Computed values

Compound	Space group	Theory	Atomic volume [A^3/atom]
triclinic F28H8K10N2NaRhZn6	P1, #1	r2SCAN+rVV10	13
monoclinic Ga2InSb3	Cc, #9	r2SCAN+rVV10	30
cubic CsHfMoN4Rb	P213, #198	r2SCAN meta-GGA	21
orthorhombic BaFH2Na	Pnma, #62	r2SCAN meta-GGA	17
MnPd3O8	R-3m	HSE06 hybrid DFT	12
YGa2N3	Cmc21	r2SCAN meta-GGA	13
monoclinic potassium tetratitanate	C2/m, #12	r2SCAN+U	13
tetragonal Al3Ni2Si	P-4m2, #115	r2SCAN meta-GGA	14
tetragonal AgCdCu4Se4Sn2Te4	P-42m, #111	DFT (PBEsol)	26
Ba2SrWO6	I4/m	HSE06 hybrid DFT	16
orthorhombic In3Li2NaS3Se3	I212121, #24	r2SCAN+rVV10	26
orthorhombic NbSe8SrTiTl5	P21212, #18	r2SCAN+rVV10	30
orthorhombic AuCaO2	Cmce, #64	r2SCAN meta-GGA	14
tetragonal N4OSr3	I4/mmm, #139	r2SCAN+rVV10	16
tetragonal cadmium silicon arsenide	P-42c, #112	r2SCAN+rVV10	24
trigonal Ag4Au2Pd4Po4Te7	P-3m1, #164	r2SCAN+rVV10	25
orthorhombic scandium(III) selenide	Fddd, #70	HSE06 hybrid DFT	24
rhombohedral B2Hf2N2Sc	R-3m, #166	optB86b-vdW	11
trigonal Li2Na4O	P-3m1, #164	r2SCAN meta-GGA	23
tetragonal DyNi3OP3Th	P4/nmm, #129	r2SCAN meta-GGA	14
trigonal SbTe2Y3	P-3m1, #164	r2SCAN+rVV10	29
ZnBe31O32	P-43m	r2SCAN meta-GGA	7
orthorhombic CoGa4Mg	Pmma, #51	r2SCAN meta-GGA	16
Ba2HfSi2O8	P-3	r2SCAN meta-GGA	17